{"formula": "oxygen vacancy (V_O) close to the interface between amorphous ZrO2 and amorphous Al2O3", "case": "0.6 Å into the amorphous ZrO2 from interface 1", "xc": "TASK", "remark": "one site in one model; the glass itself may hold the carrier; a lower structure may be missing; the same calculation in HSE06 missed its lab check", "Fermi level above the amorphous ZrO2 VBM at which charge states +2 and +1 have equal formation energy [eV]": 3.70}
{"formula": "oxygen vacancy (V_O) close to the interface between amorphous ZrO2 and amorphous SiO2", "case": "0.6 Å into the amorphous ZrO2 from interface 2, at a site bonded to 1 Si + 2 Zr", "xc": "DFT-HSE06", "remark": "one site in one model; the glass itself may hold the carrier; the defect moves or rebonds away from this site; includes a wider rearrangement of the stack; a lower structure may be missing; this method missed its lab check", "Fermi level above the amorphous ZrO2 VBM at which charge states +2 and 0 have equal formation energy [eV]": 4.37, "depth of the (+2/0) defect level below the conduction band edge of amorphous ZrO2 [eV]": 0.70, "Fermi level above the amorphous SiO2 VBM at which charge states +2 and 0 have equal formation energy [eV]": 4.84, "depth of the (+2/0) defect level below the conduction band edge of amorphous SiO2 [eV]": 2.64}